Calculated properties

Within r2SCAN with HSE06 band edges, boron-site yttrium (Y_B) in Al7BN8 [Cm] (chemically ordered alloy) (remark: the carriers may be the host's own; a further charge may be stable) is found to have a lowest stable charge of 0.00 e.

Within HSE06 hybrid DFT, an argon interstitial (Ar_i) in ferroelectric orthorhombic HfO2 (remark: the carriers may be the host's own; a lower state may be missing; a further charge may be stable; this method missed its lab check) is found to have a lowest stable charge of -2 e.

Within r2SCAN+rVV10 with HSE06 band edges, indium-site rhenium (Re_In) in zinc-blende InP [F-43m] is found to have a lowest stable charge of 0.00 e.

Within HSE06 hybrid DFT, a tungsten interstitial (W_i) in zinc-blende AlAs (remark: a lower state may be missing; this method missed its lab check) is found to have a lowest stable charge of 0.00 e.

Within HSE06 hybrid DFT, germanium-site copper (Cu_Ge) in GeSi3 [P-4m2] (chemically ordered alloy) (remark: a charge may not be stable; a further charge may be stable; this method missed its lab check) is found to have a lowest stable charge of -2 e.

Aluminum-site copper (Cu_Al) in MgAl2O4 spinel [Fd-3m] was studied in r2SCAN with HSE06 band edges (remark: this method missed its lab check), where its lowest stable charge equals -2 e.

Within DD-RSH-CAM, an argon interstitial (Ar_i) in rhombohedral BaTiO3 (remark: the carriers may be the host's own; a lower state may be missing; the guest may have taken a host atom's site; this method missed its lab check) is found to have a lowest stable charge of 0.00 e.

Interstitial Ta in 4H-SiC [P63mc] was studied in HSE06 hybrid DFT (remark: a lower state may be missing; this method missed its lab check), where its lowest stable charge equals -1 e.

Within r2SCAN with HSE06 band edges, strontium-site magnesium (Mg_Sr) in cubic SrTiO3 is found to have a lowest stable charge of 0.00 e.

Within HSE06 hybrid DFT, C on Mo's site in 2H-MoSe2 [P63/mmc] (remark: a charge may not be stable) is found to have a lowest stable charge of -2 e.

Within r2SCAN+rVV10 with HSE06 band edges, a nitrogen interstitial (N_i) in 3R-MoS2 (remark: a lower state may be missing) is found to have a lowest stable charge of -1 e.

Interstitial Zn in cubic Y2O3 [Ia-3] was studied in DD-RSH-CAM (remark: a lower state may be missing; the guest may have taken a host atom's site; a further charge may be stable; this method missed its lab check), where its lowest stable charge equals -2 e.